Computed values

[PBEsol] CuRu, (11-20) surface slab, thickness ≈ 8 Å, Co substituted for the outermost Ru: electronic DOS in a window of about ±0.2 eV centered on the Fermi energy = 1.294 states/eV per atom, spin polarization P close to the Fermi level = -8.13 %, maximum local spin moment = 1.576 μ_B